Computed values

crystal  symmetry  case  method  result
monoclinic V2Ga2O7  C2/m, monoclinic  (110) surface, 4.9 Å film  DFT-HSE06  largest spin moment on one atom 0.793 μB
monoclinic Ga3In2P4As  Cm, monoclinic  (010) surface, 4.0 Å film  DFT-HSE06  electron affinity 3.39 eV
CoIr3Ru  -  film, in (001) orientation,, about 10 Å thick (on the ordered crystal's own axes), with Cu for the outermost Ir  DFT (LDA)  work function 4.90 eV
monoclinic Bi2Y4AsTe  P2/m, monoclinic  -  DFT-PBEsol  density of states within about 0.4 eV of the Fermi level 0.324 states/eV per atom